First-principles data

The reaction Hf(MeCp)2Me(OMe) → Hf(MeCp)2Me* + OMe* (Hf(MeCp)2Me(OMe) = methoxo(methyl)bis(methylcyclopentadienyl)hafnium) on 0.25 ML O(hcp)/Ru(0001) in the (2×2) phase (A = 1.01 nm² per cell) was studied in r2SCAN+rVV10 (remark: crowded by its periodic images), where its Hf-O distance at the transition state (a bond that the reaction breaks) equals 3.33 Å and its lower bound on the transition state's imaginary frequency equals 217 cm-1.
Within r2SCAN+rVV10, the reaction Hf(NEtMe)4 → Hf(NEtMe)3* + NEtMe* (Hf(NEtMe)4 = tetrakis(ethylmethylamido)hafnium) on a-InGaZnO₄ slab with 6.9 surface OH per nm² (A = 2.33 nm² per cell) (remark: one patch of a glass that a learned potential made; the slab has a lower form) is found to have a Hf-O distance at the transition state (a bond that the reaction forms) of 2.22 Å, a N-Zn distance at the transition state (a bond that the reaction forms) of 3.31 Å, a Hf-N distance at the transition state (a bond that the reaction breaks) of 3.20 Å and a lower bound on the transition state's imaginary frequency of 37 cm-1.